First-principles data

CCSD(T)//ωB97X-D3(BJ) predicts that the gas-phase dissociative electron attachment e⁻ + TeMe(SH) → Te(SH) + CH3⁻ (remark: not checked against measurements) has a thermodynamic threshold (T = 0 K) of 2.11 eV.
r2SCAN predicts that a Fe-for-Si substitution (Fe(Si)) in α-silicon nitride (on the 6c site with 4 N neighbours at a mean 1.74 Å) has a Fe site-projected magnetic moment inside the PAW augmentation sphere, defect charge -1 of 3.91 Bohr magnetons and a Fe site-projected magnetic moment inside the PAW augmentation sphere, defect charge -2 of 3.43 Bohr magnetons.
r²SCAN with half a core hole gives an O atom (neighbours Ga at 1.85 Å (which has 4 O), Ga at 1.97 Å (5 O), In at 2.10 Å (5 O)) in amorphous multicomponent oxide with In, Ga and Zn cations in a mole ratio of 1:2:1 (defect-free, quenched sample 2, 1 eV broadening, energy scale calibrated to ZnO's measured peak) (remark: not checked against measurements; a learned potential made the glass) an O K-edge peak absorption cross section (single peak) of 1.26 Mb.
CCSD(T)//ωB97X-D3(BJ) gives gaseous MnI (name: manganese monoiodide) (remark: not checked against measurements) a vertical IP of 7.66 eV, an IP_ad of 7.62 eV and an electron affinity E(optimized neutral) − E(optimized anion) of 1.60 eV.
HSE06 predicts that one N atom replacing one O atom in amorphous In-Ga-Zn oxide (In:Ga:Zn atomic ratio 5:1:6) (at an O site originally bonded to Zn at 1.97 Å, In at 2.05 Å, In at 2.12 Å, Zn at 2.33 Å, Fermi level at the conduction band minimum, against ½N2 and ½O2) (remark: a learned potential made the glass; not checked against measurements, and a related check on crystals missed; a single hole may be bound too weakly; one site in one model) has a formation energy in charge state 0 of 4.59 eV.
PBEsol predicts that a single Zr vacancy on Si-terminated ZrSi(010) (CrB type) (ideal cut, lowest-energy termination) (remark: not checked against measurements) has an effective formation energy (stoichiometric bulk reference, 300 °C) of 2.14 eV.
ωB97M-V/C-PCM//B3LYP-D4 predicts that the aqueous cleavage of the Si-N bond of Si(OPO(OH)2)(OH)2-NHSiH3 (a cluster model of nitride in phosphoric acid) by water (3 further explicit waters, in pure water, associative path) (remark: this method missed its lab check; in ωB97M-V/SMD it lies below a neighboring minimum, so is no barrier from that side) has a free energy of the hydrogen-transfer transition state TS2 with respect to the isolated reactants at 25 °C of 5.0 kJ mol⁻¹.
r²SCAN+rVV10 gives Ruddlesden-Popper Sr2TiO4 with 1 La_Sr + 1 Na_Sr in a supercell of 4 formula units (lowest arrangement found, stress-free, space group Cm, the ideal Ruddlesden-Popper cell's axes a ≤ b) (remark: not checked against measurements) a cell length a of 3.859 Å, a b-axis lattice constant of 3.860 Å, a unit-cell edge length c of 12.540 Å, a formula-unit volume of 93.41 Å3 and a ⟨B–X–B⟩ angle (B = octahedral cation, X = bridging anion) of 174.0 degrees.
ωB97M-V//ωB97X-D3(BJ) predicts that gaseous Mg(NEtMe)(OH) (name: (ethylmethylamido)(hydroxo)magnesium) has a ΔE for cation relaxation from the neutral equilibrium structure of -0.22 eV.
r²SCAN+rVV10 predicts that a rearranged form of bare C54-TiSi2(001), after adsorbing 23.0 H per nm² (1.57 nm² cell) (remark: a rebuilt layer, which a real surface needn't reach) has a mean Bader charge (added H bonded to 1 Si and 1 Ti) of -0.67 e, a mean H-Si bond length (added H bonded to 1 Si and 1 Ti) of 1.607 Å and a mean H-Ti bond length (added H bonded to 1 Si and 1 Ti) of 1.920 Å.
a collision-limit estimate on PBE0-D3(BJ) predicts that the gas-phase reaction SbCl2(NCO) → SbCl2 + NCO (remark: not checked against measurements) has an upper limit of log10 k∞ (k∞ in s⁻¹) at 200 °C of -17.4, an upper limit of log10 k∞ (k∞ in s⁻¹) at 300 °C of -11.2 and an upper limit of log10 k∞ (k∞ in s⁻¹) at 400 °C of -6.8.
PBE0-D3(BJ)//ωB97X-D3(BJ) predicts that the dissociation of gaseous RuH(PF3)3 into RuH(PF3)2 and PF3 (remark: not checked against measurements) has a BDE at 0 K of 1.75 eV.
r2SCAN predicts that the Si self-interstitial (Si(i)) in nickel monosilicide (NiSi) (Pnma) (remark: not checked against measurements; its lowest form is Si on Ni's site plus Ni interstitial) has an E_f,eff (300 °C, stoichiometric composition) of 2.91 eV and an Eb (positive if bound) for Si on Ni's site and Ni interstitial of 0.87 eV.
ωB97M-V/SMD//B3LYP-D4 with no outer waters gives the aqueous complexation equilibrium Ag(NH3)(H2O)3⁺ + NH3 = Ag(NH3)2⁺ + 3 H2O (remark: this method missed its lab check; the method's mean absolute error on like measurements is 8.1 log units) a log₁₀ K_bind (25 °C) of 9.1 and a ΔG°_rxn(25 °C) of -51.8 kJ mol⁻¹.
ωB97M-V//ωB97X-D3(BJ) gives the gas-phase dissociation Rh(Me-amd)(C2H4) → Rh(C2H4) + Me-amd (Me-amd: N,N'-dimethylacetamidinato) (remark: not checked against measurements) a BDE at 0 K of 3.05 eV.
r2SCAN gives one F atom replacing one O atom in amorphous In-Ga-Zn oxide (In:Ga:Zn atomic ratio 10:1:1) (charge +1, as a fluoride ion, with F bonded to Ga at 1.87 Å, Zn at 2.08 Å) (remark: a learned potential made the glass) a highest harmonic LVM wavenumber of the defect in a rigid host of 468 cm⁻¹ and a QTAIM charge of that F atom of -0.79 e.